Simulation summary

Crystal	Case	Method	Remark	E$_{FS}$ relative to isolated neutral passivated site + H$_2$O(g) [eV]
Ga dangling bond with two As and one O back-bond near the Al$_2$O$_3$/cation-terminated In$_{0.5}$Ga$_{0.5}$As(001) interface	0.5 Å into the In0.5Ga0.5As from interface 2, the lower cation-terminated (001) face of In0.5Ga0.5As against Al2O3, total charge 0, reaction: Ga-F + H2O → Ga-OH + HF	HSE06	one path at one site in one model; an end point may not be fully relaxed; the path dips below its end; not checked against measurements	0.24